First-principles data

formula & symmetry & method & remark & calculated band gap [eV] & measured \\
\hline
AlGaO₂ & R3̄m, rhombohedral & HSE06 & - & 0.00 & - \\
chalcopyrite lithium indium ditelluride & I4̄2d, tetragonal & HSE06 & - & 2.32 & band gap 1.46 eV (chalcopyrite) \\
Cr₂CaCs₃Br₉ & P3̄m1, trigonal & HSE06 & - & 1.51 & - \\
Sr3Fe2ScO9 & P-3m1 & r²SCAN+U & - & 0.00 & - \\
In₂PdCa₈ & C2/m, monoclinic & r2SCAN & - & 0.00 & - \\
Er₂TeSe₂ & Immm, orthorhombic & HSE06 & 4f levels left out & 2.03 & - \\
Ca₃Cs₄F₁₀ & I4/mmm, tetragonal & r2SCAN & - & 7.24 & - \\
BeMg₂Cl₆ & C2/c, monoclinic & r²SCAN+rVV10 & - & 6.04 & - \\